DFT results

| crystal | space group | method | remark | formation energy referenced to the I212121 phases of YTiNO2 and LuTiNO2 [meV per atom] |
|---|---|---|---|---|
| Ti2LuYN2O4 | C2 | r²SCAN+D3(BJ)-ATM | doubtful: the cell and its end members may not have kept one structure | -0.025 |